organosilicate glass (SiCOH) with two methyl groups to three Si (modelled as Si27C18O45H54), reaction Si-CH3 + HCl → Si-Cl + CH4 of one molecule with one Si-CH3 bond, at one 1.85 Å bond picked for a low product, with the attacked Si bonded to 3 O and 1 C, and the leaving C to 3 H and 1 Si at angles of 111°, 111° and 111° to the bond, with the molecule beside it, before it reacts / r²SCAN+rVV10 (remark: the glass is a bond-switching model) / distance of the departing carbon atom from the attacked silicon atom: 1.84 Å / Si(attacked)–Cl(molecule) distance: 4.21 Å / distance between the Cl of the molecule and the transferred H: 1.31 Å / distance of the transferred hydrogen atom from the leaving carbon atom: 3.57 Å
non-crystalline SiCN hydrogenated to 39 at.% H (cell formula Si<sub>36</sub>N<sub>22</sub>C<sub>28</sub>H<sub>54</sub>), reaction Si-C + HCl → Si-Cl + H-C of one molecule with one Si-C bond, at one 1.85 Å bond picked as typical, with the attacked Si bonded to 1 H, 1 N and 2 C, and the leaving C to 1 H and 3 Si at angles of 106°, 110° and 116° to the bond, at the transition state / r²SCAN+rVV10 (remark: the glass is a bond-switching model; the highest of 2 saddles) / distance of the departing carbon atom from the attacked silicon atom: 2.13 Å / Si(attacked)–Cl(molecule) distance: 2.55 Å / distance between the Cl of the molecule and the transferred H: 2.48 Å / distance of the transferred hydrogen atom from the leaving carbon atom: 1.15 Å
CH<sub>2</sub>-bridged OSG (SiCOH) with CH<sub>2</sub> at 25% of the bridging sites (modeled as Si<sub>32</sub>C<sub>16</sub>O<sub>48</sub>H<sub>32</sub>), reaction Si-C + HCl → Si-Cl + H-C of one molecule with one Si-C bond, before reaction, with the molecule adjacent to one 1.87 Å bond selected for low transition-state energy, the Si under attack bound to 2 O and 2 C, the leaving C to 2 H and 2 Si at 109°, 110° and 111° from the bond / r²SCAN+rVV10 (remark: the glass is a bond-switching model) / distance of the departing carbon atom from the attacked silicon atom: 1.87 Å / Si(attacked)–Cl(molecule) distance: 3.96 Å / distance between the Cl of the molecule and the transferred H: 1.31 Å / distance of the transferred hydrogen atom from the leaving carbon atom: 3.47 Å
non-crystalline SiBCN with 8 atom % H (represented by Si<sub>28</sub>B<sub>24</sub>N<sub>54</sub>C<sub>8</sub>H<sub>10</sub>), reaction Si-C + H2O → Si-OH + H-C of one molecule with one Si-C bond, at one 1.97 Å bond picked for a low product, with the attacked Si bonded to 3 N and 1 C, and the leaving C to 4 Si at angles of 94°, 115° and 116° to the bond, in the product / r²SCAN+rVV10 (remark: the glass is a bond-switching model; other bonds change too; the molecule splits at another bond first) / distance of the departing carbon atom from the attacked silicon atom: 3.56 Å / Si(attacked)–O(molecule) distance: 1.61 Å / distance between the O of the molecule and the transferred H: 2.71 Å / distance of the transferred hydrogen atom from the leaving carbon atom: 1.10 Å
non-crystalline SiCN hydrogenated to 21 at.% H (cell formula Si<sub>46</sub>N<sub>32</sub>C<sub>26</sub>H<sub>28</sub>), reaction Si-C + H2O → Si-OH + H-C of one molecule with one Si-C bond, at one 2.08 Å bond picked as typical, with the attacked Si bonded to 1 H, 1 N and 2 C, and the leaving C to 1 H and 3 Si at angles of 93°, 120° and 138° to the bond, with the molecule beside it, before it reacts / r²SCAN+rVV10 (remark: the glass is a bond-switching model) / distance of the departing carbon atom from the attacked silicon atom: 2.09 Å / Si(attacked)–O(molecule) distance: 3.56 Å / distance between the O of the molecule and the transferred H: 0.99 Å / distance of the transferred hydrogen atom from the leaving carbon atom: 4.00 Å
hydrogenated amorphous silicon-carbon alloy (a-SiC:H) with 42 at.% H (model composition Si<sub>40</sub>C<sub>44</sub>H<sub>60</sub>), reaction Si-C + H2 → Si-H + H-C of one molecule with one Si-C bond, at one 2.1 Å bond picked for a low product, with the attacked Si bonded to 4 C, and the leaving C to 4 Si at angles of 98°, 109° and 128° to the bond, with the molecule beside it, before it reacts / r²SCAN+rVV10 (remark: the glass is a bond-switching model) / distance of the departing carbon atom from the attacked silicon atom: 2.09 Å / Si–H distance (attacked atom to the molecule's attacking atom): 3.06 Å / distance d(H–H) between the molecule's attacking atom and the atom being transferred: 0.74 Å / distance of the transferred hydrogen atom from the leaving carbon atom: 3.82 Å
amorphous Si<sub>42</sub>C<sub>10</sub>O<sub>64</sub> cell representing H-free SiOC with 9 at.% C, reaction Si-C + H2 → Si-H + H-C of one molecule with one Si-C bond, at one 1.92 Å bond picked as typical, with the attacked Si bonded to 2 O and 2 C, and the leaving C to 4 Si at angles of 100°, 110° and 113° to the bond, with the molecule beside it, before it reacts / r²SCAN+rVV10 (remark: the glass is a bond-switching model) / distance of the departing carbon atom from the attacked silicon atom: 1.95 Å / Si–H distance (attacked atom to the molecule's attacking atom): 2.47 Å / distance d(H–H) between the molecule's attacking atom and the atom being transferred: 0.74 Å / distance of the transferred hydrogen atom from the leaving carbon atom: 2.52 Å
Si<sub>30</sub>C<sub>10</sub>O<sub>55</sub>H<sub>30</sub> supercell representing OSG (SiCOH) with 1 terminal methyl per 3 Si, reaction Si-CH3 + H2O → Si-OH + CH4 of one molecule with one Si-CH3 bond, before reaction, with the molecule adjacent to one 1.83 Å bond selected for low transition-state energy, the Si under attack bound to 3 O and 1 C, the leaving C to 3 H and 1 Si at 110°, 111° and 112° from the bond / r²SCAN+rVV10 (remark: the glass is a bond-switching model) / distance of the departing carbon atom from the attacked silicon atom: 1.85 Å / Si(attacked)–O(molecule) distance: 2.45 Å / distance between the O of the molecule and the transferred H: 0.97 Å / distance of the transferred hydrogen atom from the leaving carbon atom: 2.73 Å